Simulation summary

Crystal  Space group  Case  Theory  Remark  Specific surface energy [J m-2]
akimotoite (magnesium metasilicate)  R-3  (10-11)-oriented surface, d_slab = 8.0 Å  PBE  -  1.56
AgBiOTe  P4/nmm  (100)-oriented surface, d_slab = 8.1 Å  PBE  doubtful: it includes the strain energy of another functional's geometry  0.40
Nb2AsP  Imm2  (010) surface, 5.2 Å film  LDA  doubtful: it includes the strain energy of another functional's geometry  2.87
MnP-type zirconium monotelluride  -  (100)-oriented surface, d_slab = 11.1 Å  WC  doubtful: it includes the strain energy of another functional's geometry  1.49
ordered Y2Se0.5S0.5Te2  Imm2  (100)-oriented surface, d_slab = 4.4 Å  LDA  -  0.67
cubic palladium diselenide  -  (100)-oriented surface, d_slab = 9.3 Å  r2SCAN  doubtful: it includes the strain energy of another functional's geometry  0.29
orthorhombic MgSiN2  Pna21  (010) surface, 16.2 Å film  PET-MAD-S 1.6+D3(BJ) (machine-learned potential)  -  2.38
nickel monoaluminide  Pmmn  (001)-oriented surface, d_slab = 20.4 Å  PW91  doubtful: it includes the strain energy of another functional's geometry  1.16
TaRuN  P4/nmm  (100)-oriented surface, d_slab = 6.0 Å  PET-OMat-S (machine-learned potential)  -  2.56
AgAsO2  C2  (001)-oriented surface, d_slab = 6.3 Å  r2SCAN  doubtful: it includes the strain energy of another functional's geometry  0.35
LiAgF2  I-42d  (110)-oriented surface, d_slab = 7.3 Å  PBE  -  0.28
ordered In0.25Ga0.25Al0.5Sb  Cm  (010)-oriented surface, d_slab = 4.4 Å  r2SCAN  -  0.46
matlockite-type BaFI  P4/nmm  (100)-oriented surface, d_slab = 9.2 Å  SevenNet-0+D3(BJ) (machine-learned potential)  -  0.41
ordered Mg0.75Zn0.25O  R-3m  (11-20)-oriented surface, d_slab = 4.5 Å  PBE  doubtful: it includes the strain energy of another functional's geometry  2.20
In3PAsSb  Cm  (010)-oriented surface, d_slab = 8.7 Å  PBEsol+D3  doubtful: it includes the strain energy of another functional's geometry  0.66
rutile tin dioxide  P4_2/mnm  (001)-oriented surface, d_slab = 6.4 Å  rigid-ion Morse (force field)  -  2.42
In2GaSb2As  Imm2  (100) surface, 8.8 Å film  PBEsol  -  0.44
rock-salt lithium chloride  Fm-3m  (001)-oriented surface, d_slab = 15.4 Å  r2SCAN+D3(BJ)  -  0.32
delta′-NbN  P63/mmc  (11-20) surface, 10.4 Å film  PET-MAD-S 1.6 (machine-learned potential)  -  2.63
LaFe2Si2  I4/mmm  (100)-oriented surface, d_slab = 6.1 Å  LDA  doubtful  2.41
HfZrO4  I41/a  (110) surface, 5.3 Å film  PBE  -  1.60
KYS2  R-3m  (11-20)-oriented surface, d_slab = 10.1 Å  r2SCAN  -  0.79
In3Al2P5  I-4m2  (100) surface, 8.1 Å film  PBE  doubtful: it includes the strain energy of another functional's geometry  0.67
InAlO3  R3c  (11-20)-oriented surface, d_slab = 10.3 Å  PBE+D3  doubtful: it includes the strain energy of another functional's geometry  1.48